Calculated properties

1. cinnabar (HgS), (10-10) facet, 8.3 Å film: PBEsol surface energy 0.64 J/m2
2. La4N3HF2 (space group Pm): PBE (remark: doubtful) hole mass (harmonic mean over directions) 1.204 m_e
3. BiSbTe3 (space group P2/m): PET-OMat-S+D3(BJ) (machine-learned potential) volume 33.0 Å³/atom
4. NbTaBr5Cl3 (space group P1): PBE+D3(BJ) mean electron mass 1.93 m_e